Calculated properties

compound & case & functional & remark & height of P above the clean surface's top atoms [Å] & distance from P to the nearest Co [Å] & distance from P to the nearest Si [Å] & Bader charge of P [e] \\
\hline
transition state for P penetration into the Si-terminated CoSi$_2$(111) surface & P areal density 2.0 × 10¹⁴ cm⁻², lowest-energy subsurface site no deeper than 2.58 Å ↔ lowest-energy site at 2.58–5.16 Å depth & rev-vdW-DF2 & a whole plane shifted sideways, so it may depend on the slab's size; the saddle leads to a state with a displaced host atom & -3.36 & 2.08 & 2.09 & -1.17 \\